Computed values

RPBE on r2SCAN geometries gives dissolved Ni in ZrSi2 in Cmcm (rich limits set by the pure elements or spontaneous vacancies, ignoring other compounds) (remark: the same calculation in r2SCAN missed its lab check) an equilibrium activation energy for diffusion by the Zr vacancy mechanism, relative to its most stable site (Zr-rich limit) of 9.55 eV, an equilibrium Ea for Si-vacancy-assisted diffusion from the ground-state site, Zr-rich of 1.23 eV, an equilibrium Ea for Zr-vacancy-assisted diffusion from the ground-state site, Si-rich of 6.20 eV and an equilibrium activation energy for diffusion by the Si vacancy mechanism, relative to its most stable site (Si-rich limit) of 2.87 eV.
PBEsol on r2SCAN geometries gives manganese impurity atoms dissolved in cubic ZrC in Fm3̄m (rich limits set by the pure elements or spontaneous vacancies, ignoring other compounds) (remark: the same calculation in r2SCAN missed its lab check; this route is in doubt) an equilibrium activation energy for diffusion by the Zr vacancy mechanism, relative to its most stable site (Zr-rich limit) of 10.72 eV, an equilibrium Ea for C-vacancy-assisted diffusion from the ground-state site, Zr-rich of 3.43 eV, an equilibrium Ea for Zr-vacancy-assisted diffusion from the ground-state site, C-rich of 9.75 eV and an equilibrium activation energy for diffusion by the C vacancy mechanism, relative to its most stable site (C-rich limit) of 6.33 eV.
optB86b-vdW on r2SCAN geometries predicts that hafnium impurity atoms dissolved in cubic ZrN in Fm3̄m (rich limits set by the pure elements or spontaneous vacancies, ignoring other compounds) (remark: the same calculation in r2SCAN missed its lab check) has an equilibrium activation energy for diffusion by the Zr vacancy mechanism, relative to its most stable site (Zr-rich limit) of 7.35 eV and an equilibrium Ea for Zr-vacancy-assisted diffusion from the ground-state site, N-rich of 4.53 eV.